{"compound": "Al,Y-codoped polar orthorhombic (Pca2_1) ZrO2 with Al on 3.12% and Y on 3.12% of the cation sites and compensating vacancies on 1.56% of the O sites", "system": "zero stress, single Zr30AlYO63 SQS, homogeneous polarization switching via the tetragonal phase", "method": "r²SCAN+rVV10", "transition-state volume per cation [Å³]": 34.05, "calculated bandgap (at the transition state) [eV]": 4.30}
{"compound": "Sr-substituted polar orthorhombic HfO2 with Sr on 6.25% of cation sites and 3.12% of the O sites vacant to compensate it", "system": "(001) epitaxial film, 0% biaxial strain, alloy modeled by one Hf30Sr2O62 SQS", "method": "r²SCAN+rVV10", "volume per cation [Å³]": 33.62, "mean polar off-site displacement of the anion sublattice from fluorite [Å]": 0.279, "σ_in-plane, mean (+ tensile, − compressive) [GPa]": 0.0}
{"compound": "polar orthorhombic (Pca21) Hf0.5Zr0.5O2 with Ga on 12.5% of the cation sites and compensating vacancies on 3.12% of the O sites", "system": "stress-free, one quasi-random Hf14Zr14Ga4O62 cell, uniform polarization reversal with oxygen crossing the cation planes, through Pbcm", "method": "r²SCAN+rVV10", "remark": "includes an atom's hop to another site", "transition-state volume per cation [Å³]": 32.49, "calculated bandgap (at the transition state) [eV]": 3.97}
{"compound": "Sc-doped wurtzite AlN with Sc on 50% of cation sites", "system": "film orientation (0001), -2% biaxial strain, single quasi-random Al24Sc24N48 supercell, lowest unconstrained path located for switching 48 formula units", "method": "r²SCAN+rVV10", "transition-state volume per cation [Å³]": 23.96, "transition-state c/a ratio": 1.516, "calculated bandgap (at the transition state) [eV]": 2.88}
{"compound": "Er-substituted polar orthorhombic Hf0.5Zr0.5O2 with Er on 6.25% of cation sites and 1.56% of the O sites vacant to compensate it", "system": "(111) epitaxial film, -2% biaxial strain, alloy modeled by one Hf15Zr15Er2O63 SQS", "method": "r²SCAN+rVV10", "volume per cation [Å³]": 33.11, "mean polar off-site displacement of the anion sublattice from fluorite [Å]": 0.280, "σ_in-plane, mean (+ tensile, − compressive) [GPa]": -7.9}
{"compound": "Al0.67Sc0.33N, layered hexagonal, buckling suppressed by constraint, Y dopant on 8.33% of cation sites", "system": "Al28Sc16Y4N48 SQS supercell, one configuration, coherent with wurtzite (0001) at +1% biaxial strain", "method": "r²SCAN+rVV10", "volume per cation [Å³]": 22.11, "c/a lattice parameter ratio": 1.347, "σ_in-plane, mean (+ tensile, − compressive) [GPa]": -16.7}
{"compound": "La- and Nb-codoped o-HfO2 (Pca2₁), La at 12.5% and Nb at 12.5% of the cation sublattice", "system": "fully relaxed, single Hf24La4Nb4O64 SQS", "method": "r²SCAN+rVV10", "volume per cation [Å³]": 34.45, "mean polar off-site displacement of the anion sublattice from fluorite [Å]": 0.276}
{"compound": "orthorhombic Pca2₁ Hf0.5Zr0.5O2", "system": "film orientation (001), biaxial strain -2%, one Hf16Zr16O64 SQS, switching path: uniform, via Pbcm, oxygen through the cation planes", "method": "r²SCAN+rVV10", "transition-state volume per cation [Å³]": 32.17, "calculated bandgap (at the transition state) [eV]": 4.51}
{"compound": "wurtzite AlN with Lu on 16.7% of the cation sites", "system": "(0001) film at -2% biaxial strain, one quasi-random Al40Lu8N48 cell, uniform polarization reversal through the layered hexagonal structure", "method": "r²SCAN+rVV10", "transition-state volume per cation [Å³]": 20.16, "transition-state c/a ratio": 1.500, "calculated bandgap (at the transition state) [eV]": 2.81}
{"compound": "Y-doped wurtzite GaN with Y on 8.33% of cation sites", "system": "film orientation (0001), 0% biaxial strain, single quasi-random Ga44Y4N48 supercell, lowest unconstrained path located for switching 48 formula units", "method": "r²SCAN+rVV10", "transition-state volume per cation [Å³]": 24.09, "transition-state c/a ratio": 1.649, "calculated bandgap (at the transition state) [eV]": 2.16}
{"compound": "w-AlN with 8.33% Y on the cation sublattice, ordered as complete columns parallel to c", "system": "fully relaxed Al44Y4N48 supercell", "method": "r²SCAN+rVV10", "volume per cation [Å³]": 21.76, "c/a lattice parameter ratio": 1.590, "mean wurtzite internal parameter u": 0.3837}
{"compound": "Al0.75Sc0.25N, layered hexagonal, buckling suppressed by constraint, Gd dopant on 16.7% of cation sites", "system": "fully relaxed, single Al28Sc12Gd8N48 SQS", "method": "r²SCAN+rVV10", "volume per cation [Å³]": 23.97, "c/a lattice parameter ratio": 1.274}
{"compound": "Al-substituted polar orthorhombic Hf0.5Zr0.5O2 with Al on 6.25% of cation sites and 1.56% of the O sites vacant to compensate it", "system": "film orientation (111), 0% biaxial strain, single quasi-random Hf15Zr15Al2O63 supercell, lowest unconstrained path located for switching 32 formula units", "method": "r²SCAN+rVV10", "remark": "the saddle is unconfirmed", "transition-state volume per cation [Å³]": 33.37, "calculated bandgap (at the transition state) [eV]": 4.14}
{"compound": "NaCl-type GaN with Er substituting 8.33% of the cations", "system": "fully relaxed, single Ga44Er4N48 SQS", "method": "r²SCAN+rVV10", "volume per cation [Å³]": 19.56}
{"compound": "Gd,Ga-codoped polar orthorhombic (Pca2_1) Hf0.5Zr0.5O2 with Gd on 6.25% and Ga on 6.25% of the cation sites and compensating vacancies on 3.12% of the O sites", "system": "fully relaxed, single Hf14Zr14Gd2Ga2O62 SQS", "method": "r²SCAN+rVV10", "volume per cation [Å³]": 33.74, "mean polar off-site displacement of the anion sublattice from fluorite [Å]": 0.242}
{"compound": "Ca-substituted polar orthorhombic Hf0.5Zr0.5O2 with Ca on 3.12% of cation sites and 1.56% of the O sites vacant to compensate it", "system": "stress-free cell, one SQS of composition Zr16Hf15CaO63, uniform +P to -P reversal, polar ↔ spacer layers", "method": "r²SCAN+rVV10", "remark": "the band's highest image may be no saddle; another path to the same state is lower", "transition-state volume per cation [Å³]": 36.43, "calculated bandgap (at the transition state) [eV]": 4.10}
{"compound": "layered hexagonal (held flat) GaN with Be on 4.17% of the cation sites and O on 4.17% of the anion sites", "system": "stress-free, one quasi-random Ga46Be2N46O2 cell", "method": "r²SCAN+rVV10", "volume per cation [Å³]": 22.05, "c/a lattice parameter ratio": 1.446}
{"compound": "In-doped wurtzite GaN with In on 41.7% of cation sites", "system": "fully relaxed, single Ga28In20N48 SQS", "method": "r²SCAN+rVV10", "volume per cation [Å³]": 25.83, "c/a lattice parameter ratio": 1.623, "mean wurtzite internal parameter u": 0.3776}
{"compound": "HfO2, polar orthorhombic Pca21 structure, O sublattice 1.56% vacant with no charge compensation", "system": "(111) film at +2% biaxial strain, Hf32O63 cell, uniform polarization reversal through the tetragonal structure", "method": "r²SCAN+rVV10", "transition-state volume per cation [Å³]": 33.59, "calculated bandgap (at the transition state) [eV]": 2.02}
{"compound": "tetragonal (P42/nmc) Hf0.5Zr0.5O2 with Ga on 6.25% of the cation sites and compensating vacancies on 1.56% of the O sites", "system": "clamped to the polar phase's (111) plane at +2% biaxial strain, in its own lowest orientation, one quasi-random Hf15Zr15Ga2O63 cell", "method": "r²SCAN+rVV10", "remark": "the tetragonal cell is distorted, and is tetragonal only on average", "volume per cation [Å³]": 33.70, "σ_in-plane, mean (+ tensile, − compressive) [GPa]": 2.3}
{"compound": "La,F-codoped polar orthorhombic Hf0.5Zr0.5O2 (Pca2₁) with La on 6.25% of cation sites and F on 3.12% of anion sites", "system": "zero stress, single Hf15Zr15La2O62F2 SQS, homogeneous polarization switching via the tetragonal phase", "method": "r²SCAN+rVV10", "transition-state volume per cation [Å³]": 34.42, "calculated bandgap (at the transition state) [eV]": 4.67}
{"compound": "Si-substituted Hf0.5Zr0.5O2 (monoclinic, P21/c) with a Si cation fraction of 6.25%", "system": "in-plane cell vectors of the polar phase's (111) plane scaled by +3% biaxial strain, own orientation of lowest energy, one special quasi-random Hf15Zr15Si2O64 cell", "method": "r²SCAN+rVV10", "volume per cation [Å³]": 33.89, "σ_in-plane, mean (+ tensile, − compressive) [GPa]": 1.0}
{"compound": "wurtzite AlN with Gd on 16.7% of the cation sites", "system": "stress-free, one quasi-random Al40Gd8N48 cell", "method": "r²SCAN+rVV10", "volume per cation [Å³]": 23.03, "c/a lattice parameter ratio": 1.582, "mean wurtzite internal parameter u": 0.3852}
{"compound": "La-substituted polar orthorhombic ZrO2 with La on 6.25% of cation sites and 1.56% of the O sites vacant to compensate it", "system": "(111) epitaxial film, -3% biaxial strain, alloy modeled by one Zr30La2O63 SQS", "method": "r²SCAN+rVV10", "volume per cation [Å³]": 33.66, "mean polar off-site displacement of the anion sublattice from fluorite [Å]": 0.263, "σ_in-plane, mean (+ tensile, − compressive) [GPa]": -11.0}